Crystal, Case, Theory, Remark, Result
Ge(110) with a single hydrogen atom chemisorbed on each first-layer germanium atom, "etch step (*Ge)(*GeH)2GeH + HF(g) + H2O(g) → (*Ge)(*GeH)GeHF + *GeH2 + H2O(g) (HF breaking the Ge-Ge chain bond, with H2O as the proton's relay), 1.36 nm² supercell", RPBE//r²SCAN+rVV10, r2SCAN+rVV10 missed its lab check on barriers; a lower path may exist, activation barrier (from the adsorbed state) 2.35 eV; transition-state energy (relative to the separated reactants) 2.08 eV; reverse barrier (from the adsorbed products) 1.13 eV
α-cristobalite SiO2(101) at a single-silanol coverage of 4.9 groups/nm², "etch step (*O)3Si(OH) + H2O(g) → (*O)2Si(OH)2 + *OH (H2O breaking the Si-O back bond, with a neighbouring group of the surface as the proton's relay), 1.63 nm² supercell", RPBE//r²SCAN+rVV10, r2SCAN+rVV10 missed its lab check on barriers; a higher saddle may lie on the way; a lower path may exist, activation barrier (from the adsorbed state) 2.70 eV; transition-state energy (relative to the separated reactants) 2.30 eV; reverse barrier 1.32 eV
Cu(111) (clean surface), "reaction SiMe3(OMe) → C4H11OSi* + H* (by C-H scission; SiMe3(OMe) = methoxytrimethylsilane), 0.88 nm² surface unit cell", optB88-vdW//r²SCAN+rVV10, r2SCAN+rVV10 missed its lab check on barriers, activation barrier (from the adsorbed state) 1.41 eV; transition-state energy (relative to the separated reactants) 0.81 eV
β-phase Si3N4(0001) with surface group densities of 6.0 nm⁻² (NH2) and 6.0 nm⁻² (NH), "reaction N-H* + GaEt3 → N-GaEt2* + C2H6 (first ligand exchange), surface cell area 1.50 nm²", r²SCAN+rVV10, this method missed its lab check on barriers, "activation barrier (from the adsorbed state) 1.37 eV; transition-state energy (relative to the separated reactants) 0.16 eV; reverse barrier (from the adsorbed products) 1.41 eV; overall barrier (largest rise from any state to a later one, desorption included) 1.37 eV"